Relaxed structures from a DFT study of Mg on In's site in In2O3 (Ia-3)

They can include metastable forms and reference structures, such as a clean host or a free molecule. Learned potentials proposed many of the starting structures, and made any amorphous part.

A periodic cell (In63MgO96, charge -1), relaxed in HSE06:
160
Lattice="0 -10.157 -10.157 0 -10.157 10.157 -10.157 0 10.157" pbc="T T T"
In -2.16 -10.169 -7.659
In -0.009 -7.634 -7.296
O -0.961 -11.579 -6.416
O -1.424 -8.816 -6.041
In -2.534 -12.346 -5.088
In -0.004 -10.153 -5.081
In 0 -5.078 -5.079
O -1.422 -13.892 -4.108
O -3.662 -8.812 -4.104
O -4.108 -11.579 -3.735
O -1.345 -11.127 -3.654
O -0.971 -6.499 -3.733
In -0.002 -12.696 -2.888
In -2.189 -15.244 -2.534
In -2.887 -10.159 -2.539
In -2.195 -5.074 -2.538
In -0.012 -17.816 -2.16
In -5.087 -12.691 -2.189
In -0.001 -7.616 -2.193
O -3.734 -14.265 -1.422
O -6.416 -11.118 -1.423
O -1.344 -9.189 -1.42
O -0.969 -13.81 -1.345
O -4.107 -8.738 -1.343
O -0.973 -3.67 -1.346
O -1.422 -16.573 -0.962
O -3.653 -11.502 -0.97
O -1.421 -6.429 -0.969
In -2.538 -13.044 -0.002
In -7.659 -12.317 -0.013
In -5.08 -10.161 0.004
In 0 -10.157 0
In -2.541 -7.965 0.001
In -5.078 -5.079 0
In -0.004 -5.076 0.004
In -2.523 -2.861 0.009
Mg 0 0 0
O -3.652 -16.59 0.966
O -1.42 -11.502 0.967
O -6.487 -8.811 0.974
O -3.658 -6.425 0.971
O -1.404 -1.342 0.952
O -0.953 -18.91 1.341
O -4.104 -13.819 1.345
O -6.04 -11.581 1.341
O -0.968 -8.737 1.344
O -4.108 -3.658 1.345
O -1.342 -14.264 1.419
O -8.816 -11.11 1.404
O -3.728 -9.188 1.422
O -6.425 -6.052 1.415
O -1.341 -4.117 1.423
In -5.083 -7.619 2.195
In -2.883 -15.243 2.534
In -7.296 -10.166 2.522
In -2.192 -10.158 2.541
In -2.881 -5.076 2.537
In -5.08 -12.694 2.881
In -5.071 -2.534 2.883
O -4.11 -16.658 3.735
O -1.345 -16.205 3.658
O -6.422 -14.267 3.656
O -9.191 -13.81 3.725
O -0.969 -11.579 3.728
O -3.732 -11.128 3.658
O -8.811 -9.183 3.67
O -6.051 -8.741 3.732
O -4.106 -6.499 3.734
O -1.345 -6.053 3.662
O -6.422 -4.107 3.658
O -3.725 -0.966 3.652
O -3.658 -13.892 4.107
O -6.499 -11.502 4.108
O -1.419 -8.814 4.107
O -8.741 -6.425 4.105
O -3.656 -3.735 4.11
In -2.537 -17.433 5.076
In -5.079 -15.236 5.078
In -7.623 -13.04 5.071
In -2.538 -12.352 5.083
In -5.078 -10.157 5.078
In -7.619 -7.962 5.074
In -2.534 -7.274 5.086
In -5.078 -5.078 5.079
In 0 -5.079 5.078
In -7.62 -2.881 5.08
In -5.078 0 5.078
O -6.501 -16.579 6.047
O -8.738 -11.5 6.05
O -3.658 -8.812 6.048
O -6.499 -6.423 6.05
O -1.416 -13.889 6.052
O -6.05 -13.815 6.422
O -4.105 -11.573 6.424
O -9.187 -8.735 6.429
O -0.966 -6.505 6.432
O -6.047 -3.656 6.422
O -6.432 -19.348 6.504
O -3.735 -16.207 6.499
O -8.812 -14.261 6.495
O -1.346 -11.131 6.487
O -6.425 -9.185 6.498
O -3.735 -6.047 6.5
O -8.812 -4.109 6.499
In -5.086 -17.78 7.274
In -5.076 -7.62 7.276
In -7.276 -15.238 7.62
In -7.965 -10.156 7.616
In -2.861 -10.148 7.634
In -7.274 -5.071 7.623
In -5.074 -12.695 7.962
O -8.816 -16.197 8.733
O -3.732 -14.263 8.741
O -6.429 -11.126 8.735
O -8.814 -6.05 8.737
O -6.048 -16.656 8.812
O -9.189 -11.577 8.812
O -1.341 -9.205 8.753
O -4.116 -8.733 8.816
O -6.053 -6.495 8.812
O -9.204 -1.404 8.815
O -8.752 -18.973 9.204
O -6.498 -13.889 9.185
O -3.67 -11.503 9.183
O -8.737 -8.812 9.189
O -6.504 -3.724 9.191
In -7.634 -17.453 10.148
In -10.153 -15.238 10.153
In -7.616 -12.349 10.156
In -5.076 -10.153 10.153
In -2.498 -7.997 10.169
In -7.618 -7.27 10.159
In -5.078 -5.079 10.157
O -8.735 -13.885 11.126
O -6.503 -8.812 11.127
O -8.734 -3.741 11.118
O -9.183 -16.644 11.503
O -6.05 -11.576 11.499
O -9.187 -6.504 11.502
O -8.812 -11.125 11.577
O -3.741 -9.196 11.579
O -6.422 -6.049 11.578
In -10.156 -12.698 12.349
In -5.07 -7.623 12.345
In -10.144 -2.498 12.317
In -7.962 -15.24 12.695
In -7.27 -10.155 12.695
In -7.968 -5.07 12.691
In -10.155 -7.618 13.044
O -8.812 -9.187 13.81
O -9.185 -13.815 13.889
O -6.049 -8.735 13.892
O -6.495 -11.502 14.261
O -8.735 -6.422 14.265
In -10.153 -10.161 15.237
In -7.623 -7.968 15.244
O -8.733 -11.498 16.197
O -9.196 -8.735 16.573
In -10.148 -12.68 17.452
In -7.997 -10.144 17.816

A periodic cell (In63MgO96, net moment 1 μB), relaxed in HSE06:
160
Lattice="0 -10.157 -10.157 0 -10.157 10.157 -10.157 0 10.157" pbc="T T T"
In -2.19 -10.159 -7.622
O -0.972 -11.582 -6.423
O -1.416 -8.808 -6.059
In -2.536 -12.35 -5.081
In -5.074 -10.156 -5.081
In -0.005 -10.155 -5.081
O -1.417 -13.89 -4.107
O -3.659 -8.809 -4.103
O -4.104 -11.583 -3.74
O -1.34 -11.126 -3.658
O -0.967 -6.497 -3.737
In -2.185 -15.233 -2.536
In -2.884 -10.158 -2.546
In -2.194 -5.074 -2.545
In -5.065 -12.717 -2.206
In -0.002 -7.618 -2.199
O -3.73 -14.27 -1.421
O -6.409 -11.172 -1.439
O -1.351 -9.183 -1.419
O -0.961 -13.816 -1.34
O -4.114 -8.745 -1.343
O -0.964 -3.66 -1.346
O -1.423 -16.573 -0.967
O -3.651 -11.506 -0.976
O -1.423 -6.424 -0.977
In -2.532 -13.044 0
In -7.617 -12.378 -0.006
In -10.123 -10.157 0.02
In -5.099 -10.173 -0.035
In -0.01 -10.154 -0.001
In -2.557 -7.956 -0.012
In 0 -5.088 -0.004
In -2.541 -2.884 -0.007
O -6.741 -8.88 0.784
O -3.654 -16.581 0.968
O -1.433 -11.489 0.975
O -3.636 -6.409 0.972
O -1.419 -1.346 0.966
O -0.964 -18.901 1.34
O -4.111 -13.817 1.338
O -6.055 -11.571 1.337
O -4.112 -3.662 1.337
O -1.343 -14.256 1.421
O -8.823 -11.175 1.433
O -3.834 -9.162 1.419
O -1.018 -8.734 1.351
O -6.416 -6.111 1.403
O -1.341 -4.111 1.415
In -5.068 -7.548 2.204
In -0.009 -2.557 2.198
In -2.881 -15.233 2.537
In -7.311 -10.188 2.533
In -2.216 -10.148 2.535
In -2.875 -5.064 2.54
In -5.082 -12.701 2.876
In -10.145 -7.601 2.859
In -0.007 -7.621 2.888
In -5.08 -2.54 2.875
O -3.738 -11.123 3.643
O -6.067 -8.743 3.633
O -6.42 -4.118 3.643
O -4.108 -16.654 3.729
O -1.346 -16.203 3.657
O -6.423 -14.266 3.654
O -9.183 -13.822 3.736
O -0.975 -11.569 3.736
O -8.818 -9.193 3.658
O -4.095 -6.488 3.748
O -1.341 -6.044 3.66
O -3.735 -0.968 3.652
O -3.659 -13.885 4.104
O -6.499 -11.502 4.104
O -1.419 -8.813 4.115
O -8.733 -6.425 4.113
O -3.655 -3.729 4.105
In -2.538 -17.431 5.075
In -10.149 -15.234 5.083
In -5.077 -15.236 5.079
In -7.613 -13.049 5.086
In -2.536 -12.352 5.076
In -5.075 -10.158 5.056
In -7.624 -7.964 5.061
In -2.527 -7.265 5.086
In -5.075 -5.071 5.078
In -7.62 -2.89 5.066
O -6.5 -16.58 6.037
O -1.414 -13.886 6.047
O -8.735 -11.503 6.045
O -3.659 -8.813 6.032
O -6.49 -6.432 6.036
O -6.047 -13.818 6.422
O -4.101 -11.57 6.413
O -9.183 -8.738 6.422
O -0.96 -6.498 6.424
O -6.049 -3.665 6.415
O -6.415 -19.349 6.497
O -3.73 -16.204 6.493
O -8.806 -14.27 6.507
O -1.338 -11.125 6.504
O -6.421 -9.187 6.454
O -3.727 -6.046 6.5
O -8.808 -4.111 6.497
In -5.09 -17.759 7.289
In -10.151 -12.698 7.275
In -5.069 -7.62 7.26
In -7.273 -15.256 7.637
In -7.962 -10.155 7.607
In -2.861 -10.149 7.615
In -7.271 -5.091 7.609
In -10.126 -17.733 7.981
In -5.076 -12.694 7.955
O -8.809 -16.234 8.749
O -3.731 -14.258 8.733
O -6.415 -11.108 8.724
O -1.271 -9.169 8.732
O -8.809 -6.055 8.734
O -6.051 -16.642 8.809
O -9.186 -11.57 8.811
O -4.072 -8.735 8.798
O -6.044 -6.516 8.804
O -9.176 -1.423 8.816
O -6.498 -13.874 9.186
O -3.648 -11.492 9.175
O -8.742 -8.814 9.186
O -6.496 -3.756 9.181
O -8.562 -19.013 9.318
Mg -7.631 -17.325 10.142
In -5.094 -15.251 10.142
In -5.069 -10.153 10.15
In -10.134 -15.246 10.168
In -7.616 -12.34 10.153
In -2.52 -7.96 10.158
In -7.617 -7.279 10.154
In -5.074 -5.09 10.153
O -8.727 -13.874 11.129
O -6.492 -8.814 11.121
O -8.734 -3.758 11.125
O -9.178 -16.641 11.499
O -6.048 -11.569 11.494
O -9.192 -6.518 11.501
O -8.82 -11.11 11.579
O -3.727 -9.184 11.568
O -6.424 -6.055 11.572
In -5.074 -7.619 12.349
In -10.154 -12.693 12.355
In -7.953 -15.262 12.671
In -7.272 -10.155 12.697
In -7.962 -5.09 12.698
O -8.814 -9.187 13.838
O -9.183 -13.819 13.887
O -6.049 -8.739 13.886
O -6.498 -11.505 14.26
O -8.738 -6.431 14.267
In -10.154 -15.235 15.228
In -10.153 -10.157 15.249
In -7.611 -7.965 15.244
O -8.73 -11.5 16.208
O -9.17 -8.739 16.642
In -10.147 -12.699 17.432
In -7.935 -10.164 17.792

A periodic cell (In63MgO96, charge -1), relaxed in HSE06:
160
Lattice="0 -10.157 -10.157 0 -10.157 10.157 -10.157 0 10.157" pbc="T T T"
In -2.191 -10.158 -7.624
O -0.972 -11.579 -6.424
O -1.418 -8.81 -6.053
In -2.539 -12.353 -5.079
In -5.078 -10.155 -5.075
In 0 -10.155 -5.084
O -1.421 -13.893 -4.108
O -3.66 -8.81 -4.105
O -4.106 -11.58 -3.735
O -1.344 -11.127 -3.659
O -0.968 -6.498 -3.732
In -2.184 -15.245 -2.532
In -2.886 -10.158 -2.535
In -2.198 -5.078 -2.54
In -5.078 -12.693 -2.19
In -0.001 -7.618 -2.194
O -3.732 -14.267 -1.422
O -6.422 -11.132 -1.425
O -1.34 -9.189 -1.42
O -0.964 -13.819 -1.341
O -4.097 -8.74 -1.347
O -0.972 -3.66 -1.346
O -1.429 -16.58 -0.965
O -3.663 -11.5 -0.965
O -1.417 -6.426 -0.971
In -5.075 -15.235 0
In -2.532 -13.044 -0.004
In -7.617 -12.351 -0.001
In -5.105 -10.129 0.001
In -2.542 -7.966 0.004
In -0.003 -5.078 -0.002
In -2.546 -2.887 0.002
O -3.661 -16.583 0.969
O -1.417 -11.502 0.971
O -6.515 -8.8 0.956
O -3.649 -6.423 0.963
O -1.415 -1.343 0.962
O -0.981 -18.897 1.346
O -4.106 -13.818 1.344
O -6.049 -11.588 1.338
O -0.965 -8.737 1.345
O -4.114 -3.662 1.34
O -1.342 -14.268 1.417
O -8.812 -11.132 1.423
O -3.732 -9.185 1.421
O -6.425 -6.051 1.404
O -1.345 -4.111 1.421
In -5.122 -7.604 2.161
In 0 -2.536 2.188
In -2.88 -15.235 2.538
In -2.197 -10.156 2.537
In -7.267 -10.127 2.509
In -2.894 -5.088 2.53
In -5.083 -12.694 2.881
In -10.143 -7.607 2.864
In -0.001 -7.618 2.886
In -5.08 -2.546 2.881
O -4.109 -16.655 3.73
O -1.348 -16.204 3.663
O -6.424 -14.265 3.654
O -9.19 -13.815 3.732
O -0.968 -11.577 3.732
O -3.733 -11.129 3.658
O -8.814 -9.188 3.657
O -6.048 -8.729 3.741
O -4.113 -6.504 3.727
O -1.345 -6.048 3.657
O -6.427 -4.109 3.66
O -3.734 -0.97 3.657
O -3.66 -13.89 4.108
O -6.502 -11.497 4.101
O -1.419 -8.814 4.109
O -8.733 -6.423 4.123
O -3.657 -3.736 4.106
In -2.539 -17.431 5.078
In -10.155 -15.24 5.085
In -5.082 -15.237 5.081
In -7.614 -13.043 5.081
In -2.539 -12.351 5.078
In -5.082 -10.156 5.072
In -7.618 -7.965 5.075
In -2.539 -7.271 5.078
In -10.153 -5.08 5.074
In -5.08 -5.083 5.07
In -7.62 -2.886 5.074
O -6.501 -16.581 6.032
O -1.417 -13.89 6.048
O -8.738 -11.502 6.048
O -3.658 -8.814 6.047
O -6.497 -6.425 6.052
O -6.051 -13.822 6.424
O -4.11 -11.577 6.422
O -9.187 -8.739 6.425
O -0.964 -6.505 6.428
O -6.045 -3.659 6.423
O -6.421 -19.346 6.499
O -3.73 -16.205 6.492
O -8.808 -14.266 6.495
O -1.345 -11.129 6.497
O -6.424 -9.187 6.501
O -3.732 -6.048 6.498
O -8.811 -4.108 6.501
In -5.091 -17.764 7.291
In -10.155 -12.703 7.274
In -5.077 -7.618 7.269
In -7.282 -15.266 7.645
In -7.965 -10.157 7.616
In -2.88 -10.156 7.618
In -7.269 -5.077 7.616
In -10.112 -17.761 7.994
In -5.081 -12.704 7.962
O -3.735 -14.268 8.738
O -6.424 -11.121 8.736
O -1.346 -9.184 8.734
O -8.81 -6.047 8.735
O -6.058 -16.664 8.807
O -8.81 -16.207 8.751
O -9.187 -11.574 8.811
O -4.112 -8.737 8.811
O -6.047 -6.5 8.813
O -9.185 -1.43 8.817
O -8.72 -18.957 9.199
O -6.499 -13.877 9.182
O -3.661 -11.502 9.184
O -8.735 -8.81 9.187
O -6.498 -3.738 9.188
In -5.11 -15.265 10.148
In -10.13 -20.286 10.154
Mg -7.617 -17.443 10.156
In -10.124 -15.265 10.164
In -7.617 -12.352 10.156
In -10.156 -10.157 10.158
In -5.079 -10.157 10.154
In -2.536 -7.966 10.151
In -7.617 -7.27 10.156
O -8.735 -13.878 11.13
O -6.5 -8.81 11.125
O -8.737 -3.738 11.124
O -9.177 -16.664 11.505
O -6.047 -11.574 11.501
O -9.188 -6.5 11.499
O -8.811 -11.122 11.576
O -3.738 -9.189 11.575
O -6.425 -6.047 11.577
In -10.154 -12.705 12.35
In -5.077 -7.618 12.349
In -7.952 -15.266 12.667
In -7.27 -10.157 12.696
In -7.966 -5.077 12.696
O -8.811 -9.187 13.812
O -9.183 -13.821 13.889
O -6.047 -8.739 13.888
O -6.497 -11.501 14.264
O -8.738 -6.424 14.26
In -10.152 -10.156 15.24
In -7.617 -7.965 15.237
O -8.733 -11.497 16.211
O -9.187 -8.729 16.571
In -10.152 -12.694 17.431
In -7.968 -10.127 17.803
